compound, symmetry, case, method, remark, result
a-SiCN:H with 21 at.% H (modeled as Si₄₆N₃₂C₂₆H₂₈), -, one HF molecule, transition-state theory on r2SCAN+rVV10, "not checked against measurements; the glass is a bond-switching model; for the intact gas, which may also react with the glass; may be too low, as a cell with no path isn't counted; uncertain by an order of magnitude or more; a real film may be far more permeable; in some cells the gas reacts beyond the saddle, or one of the path's saddles is unconfirmed, so the barrier may be too low", "dilute-gas permeability at 200 °C (log10 of the value in mol/(m s Pa), median of 3 cells) -18.6; dilute-gas permeability at 400 °C (log10 of the value in mol/(m s Pa), median of 3 cells) -17.4"
SiO2, P3121, "α-quartz structure, in compression along [0001], other stresses relaxed", GGA-PBEsol, not checked against measurements; in r2SCAN an instability sets in before the peak, theoretical compressive strength at the first true-stress peak 14.7 GPa; compressive engineering strain at peak stress 20 %
clean Ru(0001) surface, -, "tricarbonyl(trimethylenemethane)ruthenium adsorbed on a full inhibitor layer of HCOOH (bound by HCOOH → CHO2* + ½ H2; 7.6 per nm²), 1.57 nm² supercell", optB88-vdW//r2SCAN+rVV10, not checked against measurements, ΔE_ads for the molecularly adsorbed state (negative = stable) -0.69 eV
"P42/nmc-phase HfO₂ with 6.25% Ce on the cation sublattice, dopants filling neighbouring cation planes one by one, the planes normal to the b axis of the polar phase", -, fully relaxed Hf₃₀Ce₂O₆₄ supercell, r2SCAN+rVV10, -, density 10.346 g/cm³; ω_eff of the polar phonons 149 cm^-1